{"formula": "BaAg₂GeSeS₃", "sg": "Cm", "xc": "r2SCAN meta-GGA", "remark": "doubtful: the cell and its end members may not have kept one structure", "energy of mixing from BaAg2GeS4 and BaAg2GeSe4 in the I-42m structure [meV/atom]": 4.336}